Q: What does transition-state theory on r2SCAN+rVV10 give for the reaction [C4H9S]* + SiH(NMe2)3 → NMe2* + [C4H9S]SiH(NMe2)2 (SiH(NMe2)3 = tris(dimethylamino)silane) at a full inhibitor layer of butanethiol (bound by BuSH → C4H9S* + ½ H2; 5.7 per nm²), less one molecule per cell, on bare ruthenium(0001) (supercell area 1.57 nm², p_gas = 10 Pa) (remark: not checked against measurements; from a constrained structure, not a true saddle; with estimated vibrations)?
A: The log10 of the prefactor of the reaction from the adsorbed state in s⁻¹ (250 °C) is 10.4 and the log10 of the rate constant of the reaction from the adsorbed state in s⁻¹ (250 °C) is -32.5.

Q: What does transition-state theory on r2SCAN+rVV10 give for the reaction Ru(PhEt)(Et-chd) → Ru(PhEt)* + Et-chd* (with further changes of bonds; Ru(PhEt)(Et-chd) = (1-ethyl-1,4-cyclohexadiene)(ethylbenzene)ruthenium) on bare C54-TiSi2(001) (1.57 nm² cell, gas at 10 Pa) (remark: this method missed its lab check on sticking probabilities; a higher saddle may lie on the way; crowded by its periodic images; other bonds change too; the adsorbed molecule has a nearly broken bond; the saddle may be that of another motion; the slab has a lower form)?
A: The log10 of the prefactor of the reaction from the adsorbed state in s⁻¹ (250 °C) is 10.2 and the log10 of the rate constant of the reaction from the adsorbed state in s⁻¹ (250 °C) is 7.6.

Q: What does transition-state theory on r2SCAN+rVV10 give for the reaction RuCpEt(CO)2 → C9H9O2Ru* + H* (by C-H scission; RuCpEt(CO)2 = dicarbonyl(cyclopentadienyl)(ethyl)ruthenium) on wurtzite-type CoO(0001) surface with a bridging OH coverage of 5.7 nm⁻² (model of the native oxide of Co) (supercell area 1.40 nm², p_gas = 10 Pa) (remark: this method missed its lab check on sticking probabilities; a lower path may exist; with estimated vibrations)?
A: The log10 of the prefactor of the reaction from the adsorbed state in s⁻¹ (250 °C) is 11.9 and the log10 of the rate constant of the reaction from the adsorbed state in s⁻¹ (250 °C) is 0.4.

Task: estimate the transition-state theory on r2SCAN+rVV10 result for the reaction RuCp2 → Ru(C5H5)* + C5H5* (RuCp2 = bis(cyclopentadienyl)ruthenium) on bare NiSi(010), in the setting Pnma, whose b is the shortest axis (1.13 nm² cell, gas at 10 Pa) (remark: this method missed its lab check on sticking probabilities; a higher saddle may lie on the way; a structure isn't fully relaxed; crowded by its periodic images; the adsorbed molecule has a nearly broken bond; the path was followed in a higher electronic state; the slab has a lower form).
Answer: log10 of the prefactor of the reaction from the adsorbed state in s⁻¹ (250 °C) 12.3 and log10 of the rate constant of the reaction from the adsorbed state in s⁻¹ (250 °C) -1.4

Q: What does transition-state theory on r2SCAN+rVV10 give for the reaction Si-H* + MoO2Cl2 → Si-MoO2Cl* + HCl on H/Si(110) (1 H on each first-layer Si) (supercell area 1.25 nm², p_gas = 10 Pa) (remark: this method missed its lab check on sticking probabilities; a higher saddle may lie on the way; a spin crossing wasn't calculated; an unconfirmed saddle; from a constrained structure, not a true saddle)?
A: The log10 of the prefactor of the reaction from the adsorbed state in s⁻¹ (250 °C) is 12.4 and the log10 of the rate constant of the reaction from the adsorbed state in s⁻¹ (250 °C) is -3.5.

Q: What does transition-state theory on r2SCAN+rVV10 give for the reaction MoOCl3* + H2 → MoHCl3(OH)* on TiN(111) with a full O overlayer on the next-layer N sites, a third of it H-terminated, carrying O-MoOCl₃* from MoOCl₄ + O-H* → O-MoOCl₃* + HCl (supercell area 0.93 nm², p_gas = 10 Pa) (remark: not checked against measurements; other bonds change too; the precursor's own reaction is doubtful; with estimated vibrations)?
A: The log10 of the prefactor of the reaction from the adsorbed state in s⁻¹ (250 °C) is 10.4 and the log10 of the rate constant of the reaction from the adsorbed state in s⁻¹ (250 °C) is -1.2.

Q: What does transition-state theory on r2SCAN+rVV10 give for the reaction Si-H* + MoOCl4 → Si-Cl* + MoHOCl3 on dimerized (100) face of Si₀.₅Ge₀.₅ (2×1 reconstruction, every dimer atom singly H-terminated) (supercell area 1.22 nm², p_gas = 10 Pa) (remark: this method missed its lab check on sticking probabilities; a higher saddle may lie on the way; a lower path may exist; an electron probably moves on adsorption; one random arrangement of the alloy)?
A: The log10 of the prefactor of the reaction from the adsorbed state in s⁻¹ (250 °C) is 11.9 and the log10 of the rate constant of the reaction from the adsorbed state in s⁻¹ (250 °C) is 3.8.

Task: estimate the transition-state theory on r2SCAN+rVV10 result for the reaction Al(iBu)3 → C12H26Al* + H* (by C-H scission; Al(iBu)3 = triisobutylaluminium) at a full inhibitor layer of aniline (bound by aniline → C6H6N* + ½ H2; 2.7 per nm²) on bare tungsten(110) (supercell area 1.48 nm², p_gas = 10 Pa) (remark: not checked against measurements; with estimated vibrations).
Answer: log10 of the prefactor of the reaction from the adsorbed state in s⁻¹ (250 °C) 13.1 and log10 of the rate constant of the reaction from the adsorbed state in s⁻¹ (250 °C) -3.9

Q: What does transition-state theory on r2SCAN+rVV10 give for the reaction [C6H5N]H* + ZnEt2 → [C6H5N]ZnEt* + C2H6 (ZnEt2 = diethylzinc) at a full inhibitor layer of aniline (bound by aniline + OH* → C6H6N* + H2O; 4.2 per nm²) on amorphous HfO2 with 6.7 OH per nm² (1.19 nm² cell, gas at 10 Pa) (remark: not checked against measurements; one patch of a glass that a learned potential made; with estimated vibrations)?
A: The log10 of the prefactor of the reaction from the adsorbed state in s⁻¹ (250 °C) is 11.1 and the log10 of the rate constant of the reaction from the adsorbed state in s⁻¹ (250 °C) is -4.1.

Q: What does transition-state theory on r2SCAN+rVV10 give for the reaction [C6H5O]* + Hf(NMe2)4 → NMe2* + [C6H5O]Hf(NMe2)3 (Hf(NMe2)4 = tetrakis(dimethylamido)hafnium) at a full inhibitor layer of phenol (bound by phenol → C6H5O* + H*; 1.7 per nm²) on amorphous Si3N4 with 4.3 NH2 and 4.3 NH per nm² (1.16 nm² cell, gas at 10 Pa) (remark: not checked against measurements; from a constrained structure, not a true saddle; its edge-sharing tetrahedra may be unusually reactive; one patch of a glass that a learned potential made; the slab has a lower form; with estimated vibrations)?
A: The log10 of the prefactor of the reaction from the adsorbed state in s⁻¹ (250 °C) is 10.5 and the log10 of the rate constant of the reaction from the adsorbed state in s⁻¹ (250 °C) is -7.5.

Task: estimate the transition-state theory on r2SCAN+rVV10 result for the reaction Ru(dmpd)2 → Ru(dmpd)* + dmpd* (Ru(dmpd)2 = bis(2,4-dimethylpentadienyl)ruthenium) on bare platinum(111) (supercell area 1.07 nm², p_gas = 10 Pa) (remark: this method missed its lab check on sticking probabilities; a higher saddle may lie on the way; an unconfirmed saddle; its electronic state is in doubt; the adsorbed molecule has a nearly broken bond; with estimated vibrations).
Answer: log10 of the prefactor of the reaction from the adsorbed state in s⁻¹ (250 °C) 13.8 and log10 of the rate constant of the reaction from the adsorbed state in s⁻¹ (250 °C) -3.3

Q: What does transition-state theory on r2SCAN+rVV10 give for the reaction MoCl5 → MoCl4* + Cl* at a full inhibitor layer of butylphosphonic acid (bound by BuPO3H2 → PC4H10O3* + ½ H2; 5.4 per nm²), less one molecule per cell, on bare copper(111) (supercell area 1.48 nm², p_gas = 10 Pa) (remark: not checked against measurements; each molecule is taken to wait as the bound ion; from a constrained structure, not a true saddle; the adsorbed precursor is ionized, so this holds only at about one per cell; the inhibitors move aside, over an unknown barrier; the reference layer relaxed to a lower form; the top may be a constrained point on the way into the layer; with estimated vibrations)?
A: The log10 of the prefactor of the reaction from the adsorbed state in s⁻¹ (400 °C) is 12.7 and the log10 of the forward rate per site in s⁻¹, ignoring the reverse reaction (400 °C) is 0.1.